First-principles data

Calculations on AgAlPo<sub>2</sub> [I-42d] with r²SCAN+rVV10 yield a magnetization M of 0.00 Bohr magnetons per atom.

Calculations on the (010) surface of VSbO5 [Pnma] with r²SCAN+U+rVV10 yield a ΔE<sub>ads</sub>(NH<sub>3</sub>) at a metal/metalloid cation site of -1.77 eV.